Formula & Case & Method & Remark & Result \\
\hline
amorphous SiO$_{2}$ surface bearing 4.1 OH groups per nm² & reaction O-H* + SiH3(NSi2H6) → O-SiH3* + disilazane (first ligand exchange), surface supercell of 1.45 nm² & r²SCAN+rVV10 & one patch of a glass that a learned potential made & ΔE$_{ZPE}$ of the intrinsic activation barrier (adsorbed state → TS) -0.06 eV; change in the transition-state energy on including ZPE, versus separated reactants -0.02 eV; ZPE shift of the initial-state adsorption energy (before reaction) 0.04 eV; zero-point energy correction to the reaction energy from the separated reactants to the separated products -0.02 eV \\
β-Si$_{3}$N$_{4}$(0001) with surface group densities of 6.0 nm⁻² for NH$_{2}$ and 6.0 nm⁻² for NH & etch step (*N)2(*NH)SiF + HF(g) → (*N)2SiF2···*NH2 (HF adding across the Si-N back bond (to *NH); biaxially strained by -4%), in-plane cell area of 1.38 nm² & r²SCAN+rVV10 & - & vibrational zero-point correction to ΔE‡ with respect to the pre-reaction adsorption complex 0.01 eV; transition-state ZPVE relative to that of the separated reactants 0.09 eV; zero-point energy term in the adsorption energy of the pre-reaction complex 0.07 eV; ΔZPE_rxn (separated reactants → product) 0.14 eV \\
bare Si(001)-2×1 surface with one Ge atom buried just below the reaction site & reaction AsH3(g) → AsH2* + H* (dissociative adsorption) at the two atoms of one dimer (bare Si and bare Si), surface supercell of 2.36 nm² & r²SCAN+rVV10 & - & ΔE$_{ZPE}$ of the intrinsic activation barrier (adsorbed state → TS) -0.08 eV; change in the transition-state energy on including ZPE, versus separated reactants -0.01 eV; ZPE shift of the initial-state adsorption energy (before reaction) 0.07 eV; change in zero-point energy from the separated reactants to the product 0.07 eV \\
Si(111) whose top-layer Si atoms each carry one H & etch step (*Si)3SiH + Br2(g) → (*Si)2SiHBr + *SiBr (Br2 breaking the Si-Si back bond), cell area 1.15 nm² & r²SCAN+rVV10 & - & change in zero-point energy from the adsorbed state to the transition state 0.01 eV; difference in zero-point vibrational energy between the transition state and the separated reactants 0.01 eV; zero-point energy change upon adsorption prior to reaction 0 eV \\
Ge(100)-(2×1) with one OH and one H per dimer, all OH on the same side of the dimer row & reaction O-H* + Ti(OiPr)4 → O-Ti(OiPr)3* + iPrOH (first ligand exchange), surface supercell of 1.28 nm² & r²SCAN+rVV10 & crowded by its periodic images & ΔE$_{ZPE}$ of the intrinsic activation barrier (adsorbed state → TS) -0.11 eV; change in the transition-state energy on including ZPE, versus separated reactants -0.06 eV \\
uncovered MgO (100) crystal face & etch step CF3I(g) → CF3 (on 2 Mg and 1 O) + I (on 2 Mg) (CF3I breaking its C-I bond), in-plane cell area of 1.41 nm² & r²SCAN+rVV10 & - & vibrational zero-point correction to ΔE‡ with respect to the pre-reaction adsorption complex -0.04 eV; transition-state ZPVE relative to that of the separated reactants -0.03 eV; zero-point energy term in the adsorption energy of the pre-reaction complex 0.01 eV; ΔZPE_rxn (separated reactants → product) 0.05 eV \\
otherwise H-covered 4H-SiC(000-1) with bilayer steps & reaction C3H8(g) → CH(CH3)2* + H* (dissociative adsorption; CH(CH3)2 goes to the Si atom and H to the C atom) at an atom of a step's edge and a top atom bonded to it (bare Si and bare C), 2.62 nm² cell & r²SCAN+rVV10 & - & ΔE$_{ZPE}$ of the intrinsic activation barrier (adsorbed state → TS) -0.13 eV; change in the transition-state energy on including ZPE, versus separated reactants -0.15 eV; ZPE shift of the initial-state adsorption energy (before reaction) -0.02 eV; change in zero-point energy from the separated reactants to the product -0.01 eV \\